DFT results

crystal, system, functional, remark, C_Q(¹⁷O) [MHz], electric-field-gradient (EFG) asymmetry η
amorphous InGaZnO4, "O atom (bonded to 1 In and 3 Ga; to 1 In and 2 Ga without the defect; 3.92 Å from the defect) at an O vacancy holding two H (charge +2; as one H on metal and a hydroxyl; the missing O was bonded to 2 Ga and 1 Zn; nearest metals Ga at 2.0 Å, Zn at 2.1 Å, Ga at 2.5 Å, Ga at 3.1 Å and In at 3.4 Å)", DFT (r2SCAN), such values missed their lab check; a learned potential made the glass, -1.26, 0.64
a-In–Ga–Zn–O with cation ratio In:Ga:Zn = 1:3:6, "O atom (bonded to 4 Zn; 2.98 Å from the defect) at an O vacancy (charge 0; the missing O was bonded to 1 In, 2 Ga and 1 Zn; nearest metals Ga at 1.7 Å, Ga at 1.7 Å, Zn at 1.8 Å, In at 2.7 Å and Ga at 3.2 Å)", DFT (r2SCAN), such values missed their lab check; a learned potential made the glass, 1.81, 0.63